First-principles data

According to GGA-PBEsol, VGe2Sb (R3m) (under biaxial strain of +0.8% in the (0001) plane) has a density of states within about 0.2 eV of the Fermi level of 0.755 states/eV per atom, a mean Fermi velocity of 2.472 10⁵ m/s, an energy relative to the unstrained cell of 0.818 meV/atom and a mean in-plane stress, positive in tension of 0.959 GPa.

At the SevenNet-0 (machine-learned potential) level, Ga5AlPSb5 (Cm) shows a shear modulus (Hill average) of 17.69 GPa, a Young's modulus (Hill average) of 46.91 GPa, a Poisson's ratio (Hill average) of 0.326, a Vickers hardness (empirical estimate) of 2.672 GPa, a longitudinal speed of sound in a polycrystal of 3.723 km/s and a transverse speed of sound in a polycrystal of 1.893 km/s.